DFT (PBEsol) run on cadmium silicon phosphide (CdSiP₂) (I-42d), +1.2% uniaxial strain along [110] (remark: doubtful) finished: static dielectric constant ε_0 = 13.5
LC-ωPBE run on B₄CO₄ (I-4) finished: theoretical smallest valence-to-conduction band gap at the same k-point = 12.97 eV
HSE03 run on BaMgSe₂ (Cmcm) finished: theoretical bandgap = 2.63 eV
r2SCAN meta-GGA run on ferroelectric lithium tantalate, +0.8% biaxial strain in the (10-10) plane finished: theoretical smallest valence-to-conduction band gap at the same k-point = 4.312 eV; vs observed: unstrained LiTaO3 (R3c): smallest direct gap 4.9 eV (298 K)
sX-LDA run on SrPdCu₂ (R-3m) finished: theoretical bandgap = 0.00 eV
MACE-MPA-0 (machine-learned potential) run on Ru₂PtNi (Pmm2) finished: shear modulus (VRH average) = 128.3 GPa, Hill Young's modulus E_H = 330.2 GPa, ν (Hill average) = 0.286, longitudinal wave velocity of the polycrystalline aggregate = 5.572 km s⁻¹, transverse elastic wave velocity in the polycrystal = 3.049 km s⁻¹, elastic-constant Debye temperature T_D = 422.9 K
PBEsol+D4+SOC run on RbK₄AgSb₂ (R-3m) finished: C13 = 5.52 GPa, C33 = 41.52 GPa, C44 = 2.07 GPa, ν (Hill average) = 0.339
DFT (PBEsol) run on VTiRh6 (P4/mmm) finished: compression modulus = 274 GPa
MACE-MPA-0 (machine-learned potential) run on Ti2Nb (Cmcm) (remark: without LO-TO splitting) finished: top zone-centre optical mode = 215 cm⁻¹
HSE06 hybrid DFT run on Zn7P (Fm-3m), on the lattice of Cu7P finished: theoretical bandgap = 0.00 eV
HSE06 hybrid DFT run on Na₂SrSnBr₆ (R3), on the lattice of Na2CaSnBr6 finished: theoretical smallest valence-to-conduction band gap at the same k-point = 4.228 eV
rev-vdW-DF2 run on TaTe₂H (R3m) finished: formation energy per atom = -0.40 eV atom⁻¹